Calculated properties

| compound | method | VBO (film relative to the substrate) [eV] | CBO (film relative to the substrate) [eV] |
|---|---|---|---|
| cubic KMgF₃(100)/rock-salt LiF(100) heterointerface | r2SCAN+rVV10 with HSE06 band edges | -0.0549 | -2.11 |